First-principles data

compound	symmetry	system	theory	result
H2CdO2	Cm, monoclinic	biaxially strained by +1% in the (001) plane	GGA-PBEsol	energy relative to the unstrained structure 0.430 meV/atom; mean in-plane normal stress in the tension-positive convention 0.707 GPa
InAlBP3	Cm, monoclinic	uniaxial strain ∥ [010]: +1.2%	GGA-PBEsol	energy relative to the unstrained structure 1.081 meV/atom; axial stress under uniaxial loading (tensile positive) 1.582 GPa
MgZrIrIn	F-43m, cubic	biaxially strained by +3% in the (001) plane	LAK	energy relative to the unstrained structure 13.03 meV/atom; mean in-plane normal stress in the tension-positive convention 3.792 GPa
ordered In0.8Al0.2N	Imm2, orthorhombic	uniaxially strained by +2.4% along [010], zero transverse strain	GGA-PBEsol	energy relative to the unstrained structure 6.494 meV/atom; axial stress under uniaxial loading (tensile positive) 5.947 GPa
zinc-blende gallium nitride	F-43m, cubic	uniaxial strain ∥ [111]: +1.5%	r²SCAN	energy relative to the unstrained structure 2.939 meV/atom; axial stress under uniaxial loading (tensile positive) 5.614 GPa
CuGa3As2Te2	P-4m2, tetragonal	biaxially strained by +1% in the (110) plane	PET-OMat-S+D3(BJ) (machine-learned potential)	energy relative to the unstrained structure 1.269 meV/atom; mean in-plane normal stress in the tension-positive convention 0.826 GPa
ordered Ge0.125Si0.875	P3m1, trigonal	(10-10) biaxial strain, ε∥ = -1.5%, ε⊥ = 0	GFN1-xTB (tight binding)	energy relative to the unstrained structure 6.606 meV/atom; mean in-plane normal stress in the tension-positive convention -3.299 GPa
Mg5ZnO6	P-3m1, trigonal	biaxially strained by +1.5% in the (0001) plane	GGA-PBEsol	energy relative to the unstrained structure 4.616 meV/atom; mean in-plane normal stress in the tension-positive convention 5.421 GPa
ordered PbSe0.5Te0.5	R-3m, rhombohedral	biaxially strained by +1.5% in the (0001) plane	GFN1-xTB (tight binding)	energy relative to the unstrained structure 3.154 meV/atom; mean in-plane normal stress in the tension-positive convention 1.207 GPa
AlB4N3P2	R3m	-1% biaxial strain in the (0001) plane	r²SCAN	energy relative to the unstrained structure 3.270 meV/atom; mean in-plane normal stress in the tension-positive convention -5.716 GPa
Ti2Sn2Te3SSe4	P1, triclinic	shear strain of +2.4% between the [010] and [001] directions	r²SCAN	energy relative to the unstrained structure 0.622 meV/atom; shearing stress 0.250 GPa
Mg2Hg2Se3Te	P3m1, trigonal	biaxially strained by +2% in the (0001) plane	SevenNet-l3i5+D3(BJ) (machine-learned potential)	energy relative to the unstrained structure 5.054 meV/atom; mean in-plane normal stress in the tension-positive convention 1.359 GPa